First-principles data

## CrP3O9 (space group Cc)
r2SCAN+U results
nearest-neighbour bond length d(P–O): 1.48 angstrom
nearest-neighbour bond length d(Cr–O): 1.96 angstrom

## CaSc2O4 (space group Fd-3m)
r²SCAN results
nearest-neighbour bond length d(Sc–O): 2.13 angstrom
nearest-neighbour bond length d(Ca–O): 2.22 angstrom

## hexagonal dysprosium hydroxide
r²SCAN results
nearest-neighbour bond length d(O–H): 0.96 angstrom
nearest-neighbour bond length d(Dy–O): 2.40 angstrom

## Hf2CN (space group R-3m)
r²SCAN results
nearest-neighbour bond length d(Hf–C): 2.28 angstrom
nearest-neighbour bond length d(Hf–N): 2.31 angstrom